2-atom platinum cluster supported on bare β-Mo₂N(001), most stable cluster geometry obtained, surface reaction not included
functional: r2SCAN+rVV10
remark: this method missed its lab check; rests on an intact structure that is metastable against reacting with the surface; the slab's magnetism may be an artefact; the flat form may be barely stable, or a saddle
−E_form per atom of the adsorbed cluster, relative to isolated adatoms (positive = stable): -0.74 eV
E_(N−1) + E1 − EN (adsorbed clusters and isolated adatom): -1.48 eV
E/atom above the bulk metal: 0.72 eV
energy released per atom on forming the adsorbed cluster from free gas-phase atoms (positive if exothermic): 5.39 eV

Cu_5 cluster on OH/H-terminated Si(100)-(2×1) (one OH and one H per dimer, all OH on the same side of the dimer row), most stable cluster geometry obtained, surface reaction not included
functional: GGA-PBEsol
remark: the same calculation in r2SCAN+rVV10 missed its lab check; an atom lies within the surface; includes the cost of raising sunken adatoms to the surface; rests on an intact structure that is metastable against reacting with the surface
−E_form per atom of the adsorbed cluster, relative to isolated adatoms (positive = stable): 0.37 eV

a 2-atom Au cluster on W(110), lowest form found, unreacted with the surface
functional: r2SCAN+rVV10
remark: this method missed its lab check
−E_form per atom of the adsorbed cluster, relative to isolated adatoms (positive = stable): 0.03 eV
E_(N−1) + E1 − EN (adsorbed clusters and isolated adatom): 0.05 eV
E/atom above the bulk metal: -0.42 eV
energy released per atom on forming the adsorbed cluster from free gas-phase atoms (positive if exothermic): 4.23 eV

Al_2/4H-SiC(0001) with each topmost Si atom capped by one H, most stable cluster geometry obtained, surface reaction not included
functional: GGA-PBEsol
remark: the same calculation in r2SCAN+rVV10 missed its lab check
−E_form per atom of the adsorbed cluster, relative to isolated adatoms (positive = stable): 0.61 eV
E_(N−1) + E1 − EN (adsorbed clusters and isolated adatom): 1.21 eV
E/atom above the bulk metal: 2.64 eV
energy released per atom on forming the adsorbed cluster from free gas-phase atoms (positive if exothermic): 1.17 eV

a 2-atom Au cluster on bare WC(0001), ending in W, lowest form found, unreacted with the surface
functional: RPBE
remark: the same calculation in r2SCAN+rVV10 missed its lab check
−E_form per atom of the adsorbed cluster, relative to isolated adatoms (positive = stable): -0.06 eV
E_(N−1) + E1 − EN (adsorbed clusters and isolated adatom): -0.12 eV
E/atom above the bulk metal: -0.52 eV
energy released per atom on forming the adsorbed cluster from free gas-phase atoms (positive if exothermic): 2.98 eV

tungsten cluster (4 atoms) on SiO₂ (α-cristobalite, (101) surface, 4.9 NH₂ per nm²), most stable cluster geometry obtained, surface reaction not included
functional: HSE06+D3(BJ)//r2SCAN+rVV10
remark: the same calculation in r2SCAN+rVV10 missed its lab check; may include a change of the surface itself; rests on an intact structure that is metastable against reacting with the surface; the surface is metastable, as it has a lower form; the flat form isn't level
−E_form per atom of the adsorbed cluster, relative to isolated adatoms (positive = stable): 3.01 eV
energy released per atom on forming the adsorbed cluster from free gas-phase atoms (positive if exothermic): 4.02 eV
fragmentation energy, N → 2 + 2 atoms, both fragments adsorbed: 5.00 eV

Ru(0001)-supported In2 cluster, most stable cluster geometry obtained, surface reaction not included
functional: r2SCAN+rVV10
remark: this method missed its lab check; the program warned about an electronic state
−E_form per atom of the adsorbed cluster, relative to isolated adatoms (positive = stable): 0.03 eV
E_(N−1) + E1 − EN (adsorbed clusters and isolated adatom): 0.05 eV
energy released per atom on forming the adsorbed cluster from free gas-phase atoms (positive if exothermic): 3.55 eV

a 6-atom Ir cluster on Ta(110), lowest form found, unreacted with the surface
functional: r2SCAN+rVV10
remark: this method missed its lab check
−E_form per atom of the adsorbed cluster, relative to isolated adatoms (positive = stable): -0.12 eV
E_(N−1) + E1 − EN (adsorbed clusters and isolated adatom): -0.08 eV
E/atom above the bulk metal: -0.73 eV
energy released per atom on forming the adsorbed cluster from free gas-phase atoms (positive if exothermic): 8.31 eV
fragmentation energy, N → 4 + 2 atoms, both fragments adsorbed: 0.16 eV
fragmentation energy, N → 3 + 3 atoms, both fragments adsorbed: 0.22 eV

cluster of 5 W atoms on TiN(111) where the next N layer is replaced in full by NH, most stable cluster geometry obtained, surface reaction not included
functional: r2SCAN+rVV10
remark: this method missed its lab check; rests on an intact structure that is metastable against reacting with the surface; an idealized termination
−E_form per atom of the adsorbed cluster, relative to isolated adatoms (positive = stable): 1.03 eV
E/atom above the bulk metal: 3.21 eV
energy released per atom on forming the adsorbed cluster from free gas-phase atoms (positive if exothermic): 5.14 eV
fragmentation energy, N → 3 + 2 atoms, both fragments adsorbed: 2.19 eV

Ti(0001)-supported Bi4 cluster, most stable cluster geometry obtained, surface reaction not included
functional: GGA-PBEsol
remark: the same calculation in r2SCAN+rVV10 missed its lab check; the program warned about an electronic state; the slab's magnetism may be an artefact
−E_form per atom of the adsorbed cluster, relative to isolated adatoms (positive = stable): 0.05 eV
E_(N−1) + E1 − EN (adsorbed clusters and isolated adatom): -0.04 eV
energy released per atom on forming the adsorbed cluster from free gas-phase atoms (positive if exothermic): 4.53 eV
fragmentation energy, N → 2 + 2 atoms, both fragments adsorbed: 0.01 eV

a 4-atom Pd cluster on bare θ-TaN(0001), ending in Ta, lowest form found, unreacted with the surface
functional: RPBE
remark: the same calculation in r2SCAN+rVV10 missed its lab check; a larger cell may hold a lower, longer shape
−E_form per atom of the adsorbed cluster, relative to isolated adatoms (positive = stable): -0.04 eV
E_(N−1) + E1 − EN (adsorbed clusters and isolated adatom): -0.05 eV
energy released per atom on forming the adsorbed cluster from free gas-phase atoms (positive if exothermic): 4.30 eV
fragmentation energy, N → 2 + 2 atoms, both fragments adsorbed: 0.04 eV

W_2 cluster on fluorinated α-Al₂O₃(0001) (15.3 bridging F/nm²), most stable cluster geometry obtained, surface reaction not included
functional: HSE06+D3(BJ)//r2SCAN+rVV10
remark: the same calculation in r2SCAN+rVV10 missed its lab check; the flat form isn't level
−E_form per atom of the adsorbed cluster, relative to isolated adatoms (positive = stable): 1.68 eV
E_(N−1) + E1 − EN (adsorbed clusters and isolated adatom): 3.35 eV
energy released per atom on forming the adsorbed cluster from free gas-phase atoms (positive if exothermic): 2.01 eV

clean ZrN(100) surface with an adsorbed Ti_2 cluster, most stable cluster geometry obtained, surface reaction not included
functional: GGA-PBEsol
remark: the same calculation in r2SCAN+rVV10 missed its lab check
−E_form per atom of the adsorbed cluster, relative to isolated adatoms (positive = stable): 0.63 eV
E_(N−1) + E1 − EN (adsorbed clusters and isolated adatom): 1.26 eV
E/atom above the bulk metal: 1.34 eV
energy released per atom on forming the adsorbed cluster from free gas-phase atoms (positive if exothermic): 4.48 eV

a 2-atom Au cluster on Co(0001), lowest form found, unreacted with the surface
functional: r2SCAN+rVV10
remark: this method missed its lab check
−E_form per atom of the adsorbed cluster, relative to isolated adatoms (positive = stable): 0.05 eV
E_(N−1) + E1 − EN (adsorbed clusters and isolated adatom): 0.09 eV
E/atom above the bulk metal: 0.17 eV
energy released per atom on forming the adsorbed cluster from free gas-phase atoms (positive if exothermic): 3.65 eV

W5 cluster adsorbed on monolayer WSe₂, most stable cluster geometry obtained, surface reaction not included
functional: r2SCAN+rVV10
remark: this method missed its lab check; rests on an intact structure that is metastable against reacting with the surface
−E_form per atom of the adsorbed cluster, relative to isolated adatoms (positive = stable): 3.31 eV
E_(N−1) + E1 − EN (adsorbed clusters and isolated adatom): 4.61 eV
fragmentation energy, N → 3 + 2 atoms, both fragments adsorbed: 6.43 eV

a 2-atom Ru cluster on monolayer 1T-SnS2, lowest form found, unreacted with the surface
functional: GGA-PBEsol
remark: the same calculation in r2SCAN+rVV10 missed its lab check; a much lower form may have been missed; rests on an intact structure that is metastable against reacting with the surface; a cluster fell apart in this method; its magnetic state differs between methods
−E_form per atom of the adsorbed cluster, relative to isolated adatoms (positive = stable): -1.20 eV
E_(N−1) + E1 − EN (adsorbed clusters and isolated adatom): -2.40 eV
E/atom above the bulk metal: 2.81 eV
energy released per atom on forming the adsorbed cluster from free gas-phase atoms (positive if exothermic): 4.96 eV

Rh(111)-supported W4 cluster, most stable cluster geometry obtained, surface reaction not included
functional: RPBE
remark: the same calculation in r2SCAN+rVV10 missed its lab check
−E_form per atom of the adsorbed cluster, relative to isolated adatoms (positive = stable): 0.28 eV
E_(N−1) + E1 − EN (adsorbed clusters and isolated adatom): 0.45 eV
E/atom above the bulk metal: 1.47 eV
energy released per atom on forming the adsorbed cluster from free gas-phase atoms (positive if exothermic): 6.19 eV
fragmentation energy, N → 2 + 2 atoms, both fragments adsorbed: 1.64 eV

Ti_3 on clean tetragonal W₂N(001) (β-Mo₂N structure), most stable cluster geometry obtained, surface reaction not included
functional: GGA-PBEsol
remark: the same calculation in r2SCAN+rVV10 missed its lab check; rests on an intact structure that is metastable against reacting with the surface; the surface is metastable, as it has a lower form
−E_form per atom of the adsorbed cluster, relative to isolated adatoms (positive = stable): 0.28 eV
E_(N−1) + E1 − EN (adsorbed clusters and isolated adatom): 0.50 eV
E/atom above the bulk metal: 0.06 eV
energy released per atom on forming the adsorbed cluster from free gas-phase atoms (positive if exothermic): 5.76 eV

a 5-atom Ti cluster on bare TaC(100), lowest form found, unreacted with the surface
functional: GGA-PBEsol
remark: the same calculation in r2SCAN+rVV10 missed its lab check
−E_form per atom of the adsorbed cluster, relative to isolated adatoms (positive = stable): 0.99 eV
E_(N−1) + E1 − EN (adsorbed clusters and isolated adatom): 0.85 eV
E/atom above the bulk metal: 0.50 eV
energy released per atom on forming the adsorbed cluster from free gas-phase atoms (positive if exothermic): 5.32 eV
fragmentation energy, N → 3 + 2 atoms, both fragments adsorbed: 1.72 eV

a 3-atom Cu cluster on bare GaN(10-10), lowest form found, unreacted with the surface
functional: r2SCAN+rVV10
remark: this method missed its lab check
−E_form per atom of the adsorbed cluster, relative to isolated adatoms (positive = stable): 0.56 eV
E_(N−1) + E1 − EN (adsorbed clusters and isolated adatom): 0.99 eV
E/atom above the bulk metal: 1.04 eV
energy released per atom on forming the adsorbed cluster from free gas-phase atoms (positive if exothermic): 3.10 eV

Bi_3 adsorbed on a 2D h-BN monolayer, most stable cluster geometry obtained, surface reaction not included
functional: GGA-PBEsol
remark: the same calculation in r2SCAN+rVV10 missed its lab check
−E_form per atom of the adsorbed cluster, relative to isolated adatoms (positive = stable): 1.85 eV
E_(N−1) + E1 − EN (adsorbed clusters and isolated adatom): 2.47 eV
energy released per atom on forming the adsorbed cluster from free gas-phase atoms (positive if exothermic): 1.89 eV

a 6-atom Ta cluster on monolayer MoS2, lowest form found, unreacted with the surface
functional: rev-vdW-DF2
remark: the same calculation in r2SCAN+rVV10 missed its lab check; rests on an intact structure that is metastable against reacting with the surface
−E_form per atom of the adsorbed cluster, relative to isolated adatoms (positive = stable): 2.73 eV
E_(N−1) + E1 − EN (adsorbed clusters and isolated adatom): 3.76 eV
E/atom above the bulk metal: 2.39 eV
energy released per atom on forming the adsorbed cluster from free gas-phase atoms (positive if exothermic): 5.86 eV
fragmentation energy, N → 3 + 3 atoms, both fragments adsorbed: 4.17 eV

Ag(111)-supported Ir5 cluster, most stable cluster geometry obtained, surface reaction not included
functional: r2SCAN+rVV10
remark: this method missed its lab check; rests on an intact structure that is metastable against reacting with the surface
−E_form per atom of the adsorbed cluster, relative to isolated adatoms (positive = stable): 1.98 eV
E_(N−1) + E1 − EN (adsorbed clusters and isolated adatom): 2.41 eV
E/atom above the bulk metal: 2.31 eV
energy released per atom on forming the adsorbed cluster from free gas-phase atoms (positive if exothermic): 5.26 eV
fragmentation energy, N → 3 + 2 atoms, both fragments adsorbed: 3.43 eV

Al(111)-supported Cu6 cluster, most stable cluster geometry obtained, surface reaction not included
functional: RPBE
remark: the same calculation in r2SCAN+rVV10 missed its lab check
−E_form per atom of the adsorbed cluster, relative to isolated adatoms (positive = stable): 0.39 eV
E_(N−1) + E1 − EN (adsorbed clusters and isolated adatom): 0.53 eV
E/atom above the bulk metal: 0.20 eV
energy released per atom on forming the adsorbed cluster from free gas-phase atoms (positive if exothermic): 2.84 eV
fragmentation energy, N → 4 + 2 atoms, both fragments adsorbed: 0.71 eV
fragmentation energy, N → 3 + 3 atoms, both fragments adsorbed: 0.59 eV